With HSE06-D3(BJ)//r2SCAN+rVV10, we obtain for the etch step (*Ge)3GeF + H2O(g) → (*Ge)2GeF(OH) + *GeH (H2O breaking the Ge-Ge back bond) on slab of Ge(111) whose top-layer atoms are each capped with one H (1.25 nm² cell) (remark: its k-points omit Γ, so the gap may be too wide) a theoretical gap of the thin slab with its surface states (before the step) of 1.82 eV, a highest occupied level of the slab (before the step, relative to vacuum) of -5.18 eV, a lowest unoccupied level of the slab (before the step, relative to vacuum) of -3.36 eV, a theoretical gap of the thin slab with its surface states (at the transition state) of 1.79 eV and a theoretical gap of the thin slab with its surface states (with the products adsorbed) of 1.89 eV.
With optB88-vdW//rev-vdW-DF2, we obtain for the reaction of adsorbed cyclo[CCCH2CH2CCCH2CH] with adsorbed O to adsorbed cyclo[CCCH2CHCCCHCH2] and OH on Ir(211) (remark: not checked against measurements) a reaction energy (each species adsorbed separately) of 0.13 eV.
Calculations on Mo on Al's site in α-Al2O3 (R-3c) (in the growth that favours it most, with chemical potentials relative to the elements of 0 eV for Mo and -3.51 eV for Al) with r2SCAN with HSE06 band edges (remark: not checked against measurements) yield a formation energy with Fermi level in mid gap of 1.98 eV.
With transition-state theory on rev-vdW-DF2//r2SCAN+rVV10, we obtain for the reaction RuO4 → RuO4* (between the inhibitors) at a full inhibitor layer of butanethiol (bound by BuSH → C4H9S* + ½ H2; 5.7 per nm²) on Ru(0001) (clean surface) (1.57 nm² cell, gas at 10 Pa) (remark: not checked against measurements; each molecule is taken to wait as the bound ion; from a constrained structure, not a true saddle; the adsorbed precursor is ionized, so this holds only at about one per cell; the inhibitors move aside, over an unknown barrier; the top may be a constrained point on the way into the layer; with estimated vibrations) a log10 of the rate constant of the reaction from the adsorbed state in s⁻¹ (250 °C) of -2.9.